Relaxed structures from a DFT study of Mn on Ga's site at the As core of the Lomer edge dislocation in GaAs (F-43m)

They can include metastable forms and reference structures, such as a clean host or a free molecule. Learned potentials proposed many of the starting structures, and made any amorphous part.

The defect in the dipole's cell (As280Ga279Mn, charge -1, net moment 5 μB), relaxed in r2SCAN:
560
Lattice="19.9079 -20.1493 -2.0116 19.9108 20.1493 1.9971 0 0 16.0337" pbc="T T T"
Ga 19.958 -18.001 -0.007
As 22.051 -16.563 -0.008
As 18.084 -16.505 -0.007
Ga 24.437 -12.28 -0.008
Ga 20.445 -12.247 -0.007
Ga 16.546 -12.144 -0.006
Ga 12.631 -11.983 -0.005
As 26.513 -10.881 -0.009
As 18.532 -10.756 -0.006
As 22.456 -10.81 -0.008
As 10.615 -10.678 -0.004
As 14.638 -10.682 -0.006
Ga 8.633 -6.678 -0.003
Ga 12.598 -6.677 -0.005
Ga 16.497 -6.567 -0.006
Ga 20.369 -6.475 -0.008
Ga 24.39 -6.46 -0.008
Ga 28.502 -6.369 -0.024
Ga 32.548 -6.369 -0.026
As 10.615 -5.364 -0.004
As 6.728 -5.227 -0.003
As 14.503 -5.227 -0.005
As 18.353 -5.039 -0.007
As 22.317 -5.028 -0.007
As 26.364 -4.972 -0.002
As 34.686 -4.973 -0.004
As 30.525 -4.868 0.019
Ga 9.4 -1.239 -0.004
Ga 11.833 -1.24 -0.004
Ga 5.559 -0.822 -0.002
Ga 15.672 -0.822 -0.007
Ga 1.55 -0.74 -0.001
Ga 19.682 -0.741 -0.008
Ga 23.714 -0.696 -0.008
Ga 37.337 -0.696 -0.013
Ga 27.767 -0.615 0.006
Ga 33.284 -0.614 0.002
As 19.567 -19.401 1.997
Ga 18.298 -15.092 1.998
Ga 22.263 -15.14 1.997
As 20.334 -13.67 1.997
As 24.35 -13.735 1.995
As 16.476 -13.521 1.998
Ga 18.532 -9.362 1.998
Ga 22.461 -9.362 1.996
Ga 26.512 -9.384 1.994
Ga 30.525 -9.389 1.993
Ga 10.615 -9.335 2
Ga 14.627 -9.336 1.998
As 8.606 -8.02 2.001
As 12.623 -8.019 1.999
As 16.578 -7.936 1.998
As 20.471 -7.9 1.997
As 24.468 -7.926 1.995
As 28.514 -7.867 1.994
Ga 10.616 -4.031 2
Ga 6.849 -3.865 2.001
Ga 14.384 -3.866 1.999
Ga 18.152 -3.625 1.997
Ga 22.113 -3.594 1.996
Ga 26.202 -3.491 1.994
Ga 34.85 -3.492 1.992
Mn 30.53 -3.231 1.998
As 8.793 -2.514 2
As 12.439 -2.515 2
As 5.128 -2.214 2.002
As 16.104 -2.214 1.998
As 20.034 -2.146 1.997
As 24.029 -2.115 1.996
As 37.021 -2.115 1.99
As 28.155 -1.988 1.994
As 32.898 -1.986 1.993
Ga 8.189 1.912 2.002
Ga 13.044 1.912 1.999
Ga 4.061 2.1 2.004
Ga 17.172 2.1 1.997
Ga 21.183 2.148 1.996
Ga 25.115 2.213 1.995
Ga 35.937 2.214 1.99
Ga 28.794 2.67 1.994
Ga 32.256 2.671 1.993
As 10.616 3.108 2.001
As 6.246 3.469 2.002
As 14.986 3.469 1.999
As 19.089 3.586 1.997
As 23.057 3.644 1.996
As 26.771 3.927 1.994
As 34.28 3.928 1.992
As 30.525 4.272 1.993
Ga 8.603 7.723 2.001
Ga 12.631 7.723 1.999
Ga 16.705 7.869 1.998
Ga 20.697 7.902 1.996
Ga 24.595 8.005 1.995
Ga 28.51 8.166 1.994
As 10.617 9.246 2.002
As 14.629 9.268 2
As 18.685 9.339 1.998
As 22.609 9.394 1.995
As 26.503 9.467 1.994
Ga 24.645 13.583 1.994
Ga 16.753 13.689 2
Ga 20.773 13.674 1.996
As 18.825 15.122 1.999
As 22.789 15.11 1.996
Ga 19.956 -18.002 4.002
As 22.05 -16.564 4.001
As 18.083 -16.505 4.004
Ga 24.437 -12.28 3.999
Ga 20.445 -12.247 4.002
Ga 16.546 -12.145 4.003
Ga 12.63 -11.983 4.003
As 26.513 -10.881 3.998
As 18.532 -10.756 4.002
As 22.456 -10.81 4
As 10.615 -10.677 4.004
As 14.637 -10.682 4.003
Ga 8.633 -6.678 4.005
Ga 12.598 -6.677 4.003
Ga 16.498 -6.567 4.003
Ga 20.369 -6.475 4.001
Ga 24.39 -6.46 3.998
Ga 28.502 -6.369 4.012
Ga 32.549 -6.371 4.01
As 10.615 -5.364 4.004
As 6.728 -5.227 4.005
As 14.503 -5.227 4.003
As 18.353 -5.039 4.001
As 22.317 -5.028 3.999
As 26.365 -4.972 3.99
As 34.686 -4.973 3.988
As 30.526 -4.87 3.973
Ga 9.4 -1.24 4.004
Ga 11.833 -1.24 4.004
Ga 5.56 -0.822 4.007
Ga 15.672 -0.821 4.002
Ga 1.55 -0.74 4.008
Ga 19.682 -0.741 4.002
Ga 23.714 -0.696 3.999
Ga 37.337 -0.696 3.994
Ga 27.764 -0.614 3.981
Ga 33.285 -0.613 3.982
As 7.755 0.53 4.006
As 13.477 0.531 4.003
As 3.686 0.696 4.008
As 17.546 0.697 4.001
As 21.573 0.748 4.001
As 25.594 0.836 4.007
As 35.458 0.837 4.001
As 29.277 1.328 3.997
As 31.773 1.329 3.995
Ga 10.617 4.637 4.005
Ga 6.407 4.913 4.006
Ga 14.826 4.913 4.003
Ga 18.878 5.01 4.002
Ga 22.844 5.056 4.001
Ga 26.678 5.3 3.998
Ga 34.373 5.3 3.996
Ga 30.526 5.571 3.997
As 8.584 6.217 4.005
As 12.65 6.216 4.004
As 16.791 6.414 4.002
As 20.807 6.479 4.001
As 24.664 6.628 3.999
As 28.515 6.832 3.998
As 32.535 6.833 3.996
Ga 14.631 10.765 4.003
Ga 18.682 10.787 4.002
Ga 22.61 10.788 3.999
Ga 26.515 10.813 3.999
As 16.674 12.223 4.002
As 20.67 12.249 4.001
As 24.564 12.214 3.999
As 12.628 12.283 4.004
Ga 22.991 16.524 4
Ga 19.03 16.556 4.002
As 21.109 18.003 4.001
As 19.557 -19.404 6.005
Ga 18.297 -15.093 6.008
Ga 22.262 -15.14 6.005
As 20.333 -13.67 6.006
As 24.349 -13.736 6.003
As 16.476 -13.522 6.007
Ga 18.531 -9.362 6.006
Ga 22.459 -9.363 6.004
Ga 26.503 -9.396 6.006
Ga 30.525 -9.4 6.004
Ga 10.615 -9.335 6.008
Ga 14.626 -9.336 6.007
As 8.606 -8.02 6.009
As 12.623 -8.019 6.008
As 16.577 -7.936 6.007
As 20.47 -7.9 6.005
As 24.466 -7.927 6.002
As 28.506 -7.884 6.004
Ga 10.616 -4.031 6.008
Ga 6.847 -3.866 6.009
Ga 14.386 -3.866 6.007
Ga 18.158 -3.626 6.005
Ga 22.13 -3.595 6.002
Ga 26.226 -3.521 5.993
Ga 34.826 -3.521 5.991
Ga 30.524 -3.412 5.974
As 8.792 -2.514 6.008
As 12.44 -2.515 6.009
As 5.124 -2.215 6.011
As 16.108 -2.214 6.006
As 20.045 -2.148 6.005
As 24.056 -2.117 6.002
As 36.995 -2.117 5.997
As 28.219 -2.022 5.987
As 32.831 -2.023 5.985
Ga 8.188 1.911 6.011
Ga 13.045 1.912 6.007
Ga 4.06 2.1 6.013
Ga 17.173 2.1 6.006
Ga 21.184 2.147 6.006
Ga 25.115 2.212 6.01
Ga 35.937 2.214 6.004
Ga 28.793 2.673 5.994
Ga 32.258 2.673 5.993
As 10.616 3.108 6.009
As 6.245 3.469 6.01
As 14.987 3.468 6.007
As 19.091 3.585 6.006
As 23.058 3.643 6.008
As 26.769 3.928 6.003
As 34.281 3.928 6.001
As 30.525 4.273 6.001
Ga 8.603 7.724 6.01
Ga 12.631 7.723 6.008
Ga 16.705 7.869 6.006
Ga 20.698 7.902 6.005
Ga 24.595 8.005 6.003
Ga 28.51 8.166 6.002
As 10.617 9.246 6.008
As 14.629 9.268 6.006
As 18.685 9.339 6.006
As 22.609 9.394 6.004
As 26.503 9.467 6.003
Ga 24.645 13.583 6.003
Ga 16.753 13.689 6.005
Ga 20.772 13.674 6.005
As 18.824 15.122 6.004
As 22.789 15.11 6.004
Ga 19.951 -18.004 8.009
As 22.046 -16.566 8.008
As 18.075 -16.511 8.009
Ga 24.433 -12.284 8.009
Ga 20.444 -12.247 8.009
Ga 16.545 -12.144 8.011
Ga 12.63 -11.982 8.012
As 26.51 -10.888 8.009
As 18.532 -10.756 8.011
As 22.456 -10.81 8.008
As 10.615 -10.677 8.013
As 14.637 -10.681 8.011
Ga 8.633 -6.678 8.014
Ga 12.598 -6.677 8.012
Ga 16.498 -6.566 8.011
Ga 20.369 -6.475 8.009
Ga 24.383 -6.467 8.006
Ga 28.472 -6.383 8.005
Ga 32.579 -6.383 8.003
As 10.615 -5.364 8.013
As 6.728 -5.226 8.014
As 14.503 -5.227 8.012
As 18.354 -5.039 8.009
As 22.319 -5.027 8.008
As 26.359 -4.975 8.004
As 34.692 -4.975 8.001
As 30.525 -4.857 8.011
Ga 9.399 -1.239 8.013
Ga 11.833 -1.24 8.013
Ga 5.556 -0.822 8.015
Ga 15.675 -0.822 8.01
Ga 1.542 -0.742 8.016
Ga 19.69 -0.743 8.009
Ga 23.729 -0.7 8.006
Ga 37.322 -0.699 8.001
Ga 27.821 -0.633 7.996
Ga 33.229 -0.632 7.993
As 7.753 0.53 8.014
As 13.479 0.53 8.011
As 3.681 0.695 8.016
As 17.551 0.695 8.009
As 21.583 0.745 8.008
As 25.621 0.818 8.007
As 35.431 0.819 8.001
As 29.281 1.339 8.003
As 31.77 1.339 8.003
Ga 10.617 4.635 8.013
Ga 6.406 4.912 8.015
Ga 14.827 4.912 8.011
Ga 18.88 5.009 8.01
Ga 22.845 5.055 8.011
Ga 26.68 5.301 8.006
Ga 34.371 5.301 8.004
Ga 30.526 5.571 8.006
As 8.583 6.215 8.013
As 12.65 6.215 8.012
As 16.792 6.413 8.01
As 20.808 6.479 8.01
As 24.664 6.628 8.008
As 28.516 6.833 8.007
As 32.535 6.833 8.005
Ga 14.64 10.753 8.015
Ga 18.683 10.786 8.01
Ga 22.611 10.788 8.008
Ga 26.515 10.813 8.007
As 16.676 12.222 8.009
As 20.671 12.249 8.009
As 24.564 12.214 8.007
As 12.636 12.264 8.015
Ga 22.984 16.524 8.008
Ga 19.013 16.555 8.008
As 21.098 18.002 8.008
As 19.557 -19.404 10.014
Ga 18.296 -15.093 10.011
Ga 22.26 -15.142 10.012
As 20.332 -13.671 10.012
As 24.347 -13.739 10.012
As 16.475 -13.522 10.015
Ga 18.531 -9.362 10.015
Ga 22.458 -9.365 10.012
Ga 26.502 -9.395 10.011
Ga 10.615 -9.335 10.017
Ga 14.626 -9.336 10.015
As 8.606 -8.019 10.018
As 12.623 -8.019 10.016
As 16.578 -7.936 10.015
As 20.471 -7.9 10.014
As 24.465 -7.928 10.012
As 28.51 -7.878 10.011
Ga 10.616 -4.031 10.017
Ga 6.846 -3.865 10.018
Ga 14.387 -3.865 10.016
Ga 18.16 -3.626 10.014
Ga 22.132 -3.596 10.013
Ga 26.226 -3.524 10.011
Ga 34.825 -3.524 10.009
Ga 30.526 -3.37 10.01
As 8.792 -2.513 10.017
As 12.44 -2.515 10.017
As 5.123 -2.215 10.019
As 16.109 -2.215 10.014
As 20.047 -2.148 10.014
As 24.059 -2.118 10.013
As 36.991 -2.117 10.007
As 28.223 -2.024 10.011
As 32.827 -2.023 10.009
Ga 8.186 1.91 10.018
Ga 13.046 1.911 10.015
Ga 4.057 2.098 10.02
Ga 17.176 2.098 10.013
Ga 21.189 2.145 10.013
Ga 25.127 2.201 10.013
Ga 35.924 2.202 10.007
Ga 28.792 2.673 10.011
Ga 32.259 2.673 10.01
As 10.616 3.106 10.017
As 6.243 3.467 10.018
As 14.989 3.467 10.015
As 19.094 3.584 10.013
As 23.065 3.637 10.013
As 26.769 3.928 10.011
As 34.281 3.928 10.009
As 30.525 4.271 10.01
Ga 8.602 7.719 10.019
Ga 12.632 7.719 10.017
Ga 16.708 7.865 10.016
Ga 20.698 7.902 10.013
Ga 24.596 8.005 10.012
Ga 28.511 8.167 10.011
As 10.617 9.241 10.018
As 14.632 9.261 10.017
As 18.686 9.338 10.014
As 22.609 9.394 10.012
As 26.503 9.468 10.011
Ga 24.644 13.583 10.011
Ga 16.76 13.682 10.014
Ga 20.773 13.674 10.013
As 18.823 15.123 10.013
As 22.788 15.111 10.013
Ga 19.956 -18.002 12.017
As 22.049 -16.564 12.017
As 18.083 -16.505 12.015
Ga 24.433 -12.284 12.015
Ga 20.444 -12.248 12.017
Ga 16.545 -12.145 12.019
Ga 12.63 -11.983 12.02
As 26.509 -10.888 12.014
As 18.532 -10.756 12.019
As 22.455 -10.811 12.017
As 10.615 -10.678 12.021
As 14.637 -10.682 12.019
Ga 8.633 -6.677 12.022
Ga 12.598 -6.677 12.02
Ga 16.498 -6.566 12.019
Ga 20.369 -6.475 12.018
Ga 24.383 -6.467 12.017
Ga 28.472 -6.383 12.017
Ga 32.579 -6.383 12.015
As 10.615 -5.364 12.021
As 6.728 -5.226 12.022
As 14.503 -5.227 12.02
As 18.354 -5.039 12.018
As 22.319 -5.027 12.018
As 26.359 -4.974 12.019
As 34.691 -4.975 12.017
As 30.525 -4.858 12.009
Ga 9.399 -1.239 12.021
Ga 11.833 -1.239 12.021
Ga 5.556 -0.822 12.023
Ga 15.675 -0.822 12.019
Ga 1.542 -0.742 12.025
Ga 19.69 -0.742 12.018
Ga 23.728 -0.7 12.019
Ga 37.322 -0.699 12.014
Ga 27.821 -0.633 12.027
Ga 33.229 -0.633 12.024
As 7.753 0.53 12.023
As 13.479 0.53 12.019
As 3.681 0.695 12.025
As 17.551 0.695 12.018
As 21.583 0.745 12.017
As 25.621 0.818 12.018
As 35.431 0.819 12.013
As 29.281 1.338 12.017
As 31.77 1.339 12.016
Ga 10.617 4.633 12.021
Ga 6.405 4.91 12.023
Ga 14.828 4.91 12.019
Ga 18.881 5.007 12.017
Ga 22.845 5.055 12.015
Ga 26.68 5.3 12.016
Ga 34.371 5.301 12.013
Ga 30.526 5.57 12.014
As 8.582 6.212 12.022
As 12.65 6.212 12.02
As 16.794 6.409 12.019
As 20.809 6.478 12.016
As 24.665 6.627 12.015
As 28.516 6.833 12.014
As 32.534 6.833 12.013
Ga 10.617 10.747 12.021
Ga 14.64 10.754 12.02
Ga 18.684 10.784 12.019
Ga 22.61 10.788 12.016
Ga 26.515 10.813 12.016
As 16.677 12.221 12.019
As 20.671 12.249 12.017
As 24.564 12.214 12.015
As 12.631 12.271 12.021
Ga 22.983 16.524 12.017
Ga 19.01 16.554 12.019
As 21.095 18.001 12.017
As 19.566 -19.401 14.022
Ga 18.298 -15.092 14.021
Ga 22.263 -15.14 14.021
As 20.334 -13.67 14.021
As 24.35 -13.736 14.021
As 16.476 -13.522 14.024
Ga 18.531 -9.362 14.023
Ga 22.459 -9.363 14.021
Ga 26.503 -9.395 14.016
Ga 30.525 -9.4 14.016
Ga 10.615 -9.335 14.025
Ga 14.626 -9.336 14.023
As 8.606 -8.02 14.026
As 12.623 -8.02 14.024
As 16.577 -7.936 14.023
As 20.47 -7.901 14.022
As 24.466 -7.927 14.022
As 28.506 -7.885 14.017
Ga 10.616 -4.031 14.026
Ga 6.847 -3.865 14.026
Ga 14.386 -3.866 14.024
Ga 18.158 -3.626 14.023
Ga 22.13 -3.595 14.023
Ga 26.226 -3.52 14.029
Ga 34.826 -3.52 14.027
Ga 30.526 -3.418 14.047
As 8.792 -2.513 14.025
As 12.44 -2.515 14.025
As 5.124 -2.215 14.028
As 16.107 -2.214 14.023
As 20.044 -2.148 14.023
As 24.055 -2.117 14.023
As 36.995 -2.117 14.018
As 28.22 -2.024 14.035
As 32.831 -2.024 14.033
Ga 8.188 1.911 14.027
Ga 13.045 1.911 14.023
Ga 4.059 2.099 14.028
Ga 17.173 2.099 14.021
Ga 21.185 2.147 14.021
Ga 25.115 2.212 14.016
Ga 35.936 2.213 14.011
Ga 28.793 2.673 14.027
Ga 32.258 2.673 14.026
As 10.616 3.107 14.026
As 6.245 3.468 14.027
As 14.988 3.468 14.024
As 19.091 3.585 14.022
As 23.058 3.643 14.019
As 26.769 3.928 14.019
As 34.281 3.928 14.017
As 30.525 4.272 14.018
Ga 8.601 7.719 14.025
Ga 12.632 7.719 14.024
Ga 16.708 7.865 14.022
Ga 20.698 7.901 14.021
Ga 24.595 8.004 14.02
Ga 28.51 8.166 14.019
As 10.617 9.241 14.025
As 14.632 9.262 14.022
As 18.686 9.338 14.023
As 22.609 9.394 14.02
As 26.503 9.467 14.019
Ga 24.644 13.583 14.02
Ga 16.76 13.682 14.025
Ga 20.772 13.674 14.022
As 18.823 15.123 14.023
As 22.788 15.111 14.021
As 7.755 0.53 16.031
As 13.477 0.531 16.028
As 3.686 0.696 16.033
As 17.546 0.696 16.026
As 21.573 0.748 16.025
As 25.595 0.835 16.018
As 35.457 0.836 16.013
As 29.278 1.329 16.024
As 31.773 1.33 16.024
Ga 10.617 4.635 16.029
Ga 6.407 4.912 16.031
Ga 14.827 4.912 16.028
Ga 18.878 5.009 16.026
Ga 22.844 5.056 16.025
Ga 26.678 5.3 16.024
Ga 34.373 5.3 16.022
Ga 30.526 5.571 16.023
As 8.583 6.215 16.031
As 12.65 6.215 16.029
As 16.791 6.413 16.028
As 20.807 6.479 16.025
As 24.664 6.628 16.024
As 28.515 6.832 16.023
As 32.535 6.833 16.021
Ga 14.64 10.754 16.025
Ga 18.684 10.785 16.027
Ga 22.61 10.788 16.024
Ga 26.515 10.813 16.024
As 16.676 12.222 16.029
As 20.671 12.249 16.026
As 24.564 12.214 16.024
As 12.636 12.264 16.027
Ga 22.984 16.524 16.026
Ga 19.013 16.555 16.029
As 21.098 18.002 16.026
